DFT results

At the PBEsol (partly with r2SCAN force constants) + T-matrix and Boltzmann transport level, an O substitutional on N in gallium mononitride (GaN) (charge state +1, free-carrier scattering neglected, directionally averaged) (remark: the same calculation in r2SCAN missed its lab check on dopants that give free carriers; the defect's scattering is probably a little low) shows a defect density required to reduce the lattice thermal conductivity by 10% at room temperature of 4.5e+19 per cm³ and a defect density required to reduce the lattice thermal conductivity by 50% at room temperature of 9.3e+20 per cm³.
According to r2SCAN + T-matrix and Boltzmann transport, H at an interstitial site in elemental silicon (Si) (charge state -1, free-carrier scattering neglected) (remark: this method missed its lab check on dopants that give free carriers) has a defect density required to reduce the lattice thermal conductivity by 10% at room temperature of 2.6e+19 per cm³ and a defect density required to reduce the lattice thermal conductivity by 50% at room temperature of 5.9e+20 per cm³.
According to PBEsol (partly with r2SCAN force constants) + T-matrix and Boltzmann transport, Y at a substitutional site in germanium (Ge) (charge state -1, off-center Y, free-carrier scattering neglected) (remark: the same calculation in r2SCAN missed its lab check on dopants that give free carriers; from a small supercell, whose images affect the defect strongly; the host's gap nearly or wholly closes in this functional; rough, as an atom is too loosely held to be harmonic; rough, as it relaxed to another structure than r2SCAN's; that move may be an artifact of one k-point; rough, as its distortion may be an artifact of one k-point) has a defect density required to reduce the lattice thermal conductivity by 10% at room temperature of 1.6e+18 per cm³ and a defect density required to reduce the lattice thermal conductivity by 50% at room temperature of 3.2e+19 per cm³.
According to PBEsol (partly with r2SCAN force constants) + T-matrix and Boltzmann transport, a vacancy on N's site in β-Si3N4 (P63/m) (2c (on the threefold axis) N site, charge +1, no free-carrier scattering, averaged over directions) (remark: the same calculation in r2SCAN missed its lab check on dopants that give free carriers; the defect's scattering is probably a little low; this method makes the pure crystal's conductivity far too high; a defect's relative effect may be much too large; a lower structure may have been missed; this charge state may not be the stable one) has a defect density required to reduce the lattice thermal conductivity by 10% at room temperature of 7.8e+18 per cm³ and a defect density required to reduce the lattice thermal conductivity by 50% at room temperature of 1.3e+20 per cm³.
According to HSE06 (partly with r2SCAN force constants) + T-matrix and Boltzmann transport, an Y substitutional on Si in 3C-carborundum (charge state -1, free-carrier scattering neglected) (remark: the same calculation in r2SCAN missed its lab check on dopants that give free carriers; the defect's scattering is probably a little low; may not be converged in the phonon mesh; from a small supercell, whose images affect the defect strongly) has a defect density required to reduce the lattice thermal conductivity by 10% at room temperature of 1.5e+18 per cm³ and a defect density required to reduce the lattice thermal conductivity by 50% at room temperature of 4.5e+19 per cm³.
At the HSE06 (partly with r2SCAN force constants) + T-matrix and Boltzmann transport level, a Zr substitutional on In in indium monophosphide (InP) (charge state +1, free-carrier scattering neglected) (remark: the same calculation in r2SCAN missed its lab check on dopants that give free carriers; the defect's scattering is probably a little low) shows a defect density required to reduce the lattice thermal conductivity by 10% at room temperature of 5.5e+18 per cm³ and a defect density required to reduce the lattice thermal conductivity by 50% at room temperature of 8e+19 per cm³.
According to PBEsol (partly with r2SCAN force constants) + T-matrix and Boltzmann transport, a Bi substitutional on Al in alpha-aluminium oxide (R-3c) (defect charge q = 0, orientation-averaged) (remark: the same calculation in r2SCAN missed its lab check; may not be converged in the phonon mesh) has a defect density required to reduce the lattice thermal conductivity by 10% at room temperature of 1.2e+19 per cm³ and a defect density required to reduce the lattice thermal conductivity by 50% at room temperature of 2e+20 per cm³.
At the r2SCAN + T-matrix and Boltzmann transport level, Al on Ga's site in ZnInGaO4 (R3m) (ordered model, neutral, averaged over directions) (remark: this method missed its lab check; the real, disordered material conducts heat much less well) shows a defect density required to reduce the lattice thermal conductivity by 10% at room temperature of 4.3e+20 per cm³.
At the PBEsol (partly with r2SCAN force constants) + T-matrix and Boltzmann transport level, Al at an interstitial site in gallium monoarsenide (GaAs) (charge state +3, free-carrier scattering neglected) (remark: the same calculation in r2SCAN missed its lab check on dopants that give free carriers; the defect's scattering is probably a little low) shows a defect density required to reduce the lattice thermal conductivity by 10% at room temperature of 1.2e+19 per cm³ and a defect density required to reduce the lattice thermal conductivity by 50% at room temperature of 2.1e+20 per cm³.
According to r2SCAN + T-matrix and Boltzmann transport, a C substitutional on In in indium monoarsenide (InAs) (charge state +1, free-carrier scattering neglected) (remark: this method missed its lab check on dopants that give free carriers; the defect's scattering is probably a little low; the host's gap nearly or wholly closes in this functional) has a defect density required to reduce the lattice thermal conductivity by 10% at room temperature of 1.1e+19 per cm³ and a defect density required to reduce the lattice thermal conductivity by 50% at room temperature of 1.9e+20 per cm³.
According to r2SCAN + T-matrix and Boltzmann transport, a Cr substitutional on Mg in magnesium monoxide (MgO) (charge state +1, 3 unpaired electrons, free-carrier scattering neglected) (remark: this method missed its lab check on dopants that give free carriers; the defect's scattering is probably a little low; leaves out scattering by the defect's spin or reorientation) has a defect density required to reduce the lattice thermal conductivity by 10% at room temperature of 1.1e+20 per cm³.
At the HSE06 (partly with r2SCAN force constants) + T-matrix and Boltzmann transport level, a B substitutional on Ga in beta-gallia (neutral defect, B off-center at the tetrahedral Ga site, directionally averaged) (remark: the same calculation in r2SCAN missed its lab check) shows a defect density required to reduce the lattice thermal conductivity by 10% at room temperature of 7.1e+19 per cm³.
At the r2SCAN + T-matrix and Boltzmann transport level, P on Hf's site in monoclinic HfO2 (P21/c) (charge -1, P relaxed off the site, no free-carrier scattering, averaged over directions) (remark: this method missed its lab check on dopants that give free carriers; the defect's scattering is probably a little low; the host's anharmonic force constants fit less well than usual) shows a defect density required to reduce the lattice thermal conductivity by 10% at room temperature of 5.4e+19 per cm³ and a defect density required to reduce the lattice thermal conductivity by 50% at room temperature of 8.1e+20 per cm³.
According to PBEsol (partly with r2SCAN force constants) + T-matrix and Boltzmann transport, Te on C's site in C (Fd-3m) (charge -1, 1 unpaired electron, Te relaxed off the site, no free-carrier scattering) (remark: the same calculation in r2SCAN missed its lab check on dopants that give free carriers; leaves out scattering by the defect's spin or reorientation; from a small supercell, whose images affect the defect strongly) has a defect density required to reduce the lattice thermal conductivity by 10% at room temperature of 6.6e+17 per cm³ and a defect density required to reduce the lattice thermal conductivity by 50% at room temperature of 9.2e+18 per cm³.
At the r2SCAN + T-matrix and Boltzmann transport level, a N substitutional on Ge in zinc-blende Ge0.5Si0.5 (ordered model, charge state 0, 1 unpaired spin, off-center N after relaxation) (remark: this method missed its lab check; leaves out scattering by the defect's spin or reorientation; the real, disordered material conducts heat much less well) shows a defect density required to reduce the lattice thermal conductivity by 10% at room temperature of 3.9e+18 per cm³ and a defect density required to reduce the lattice thermal conductivity by 50% at room temperature of 4.7e+19 per cm³.
At the HSE06 (partly with r2SCAN force constants) + T-matrix and Boltzmann transport level, C on Sn's site in rutile SnO2 (P42/mnm) (neutral, C relaxed off the site, like an interstitial beside a vacancy, averaged over directions) (remark: the same calculation in r2SCAN missed its lab check) shows a defect density required to reduce the lattice thermal conductivity by 10% at room temperature of 7e+18 per cm³ and a defect density required to reduce the lattice thermal conductivity by 50% at room temperature of 9.9e+19 per cm³.
According to r2SCAN + T-matrix and Boltzmann transport, a Zn substitutional on B in c-boron nitride (charge state +1, 2 unpaired electrons, free-carrier scattering neglected) (remark: this method missed its lab check on dopants that give free carriers; the defect's scattering is probably a little low; leaves out scattering by the defect's spin or reorientation; rough, as its spin state depends on the k-points; sensitive to a small gap between the defect's levels) has a defect density required to reduce the lattice thermal conductivity by 10% at room temperature of 2.5e+18 per cm³ and a defect density required to reduce the lattice thermal conductivity by 50% at room temperature of 4.9e+19 per cm³.
According to HSE06 (partly with r2SCAN force constants) + T-matrix and Boltzmann transport, an Y substitutional on B in c-boron monophosphide (uncharged defect, yttrium relaxed away from the ideal site) (remark: the same calculation in r2SCAN missed its lab check; may not be converged in the phonon mesh; from a small supercell, whose images affect the defect strongly) has a defect density required to reduce the lattice thermal conductivity by 10% at room temperature of 1.2e+18 per cm³ and a defect density required to reduce the lattice thermal conductivity by 50% at room temperature of 1.7e+19 per cm³.
At the HSE06 (partly with r2SCAN force constants) + T-matrix and Boltzmann transport level, an O substitutional on As in aluminium arsenide (AlAs) (charge state -1, off-center O, free-carrier scattering neglected) (remark: the same calculation in r2SCAN missed its lab check on dopants that give free carriers; the defect's scattering is probably a little low) shows a defect density required to reduce the lattice thermal conductivity by 10% at room temperature of 2.6e+18 per cm³ and a defect density required to reduce the lattice thermal conductivity by 50% at room temperature of 3.2e+19 per cm³.
At the HSE06 (partly with r2SCAN force constants) + T-matrix and Boltzmann transport level, O on N's site in wurtzite AlN (P63mc) (charge +1, no free-carrier scattering, averaged over directions) (remark: the same calculation in r2SCAN missed its lab check on dopants that give free carriers; the defect's scattering is probably a little low) shows a defect density required to reduce the lattice thermal conductivity by 10% at room temperature of 6.7e+19 per cm³.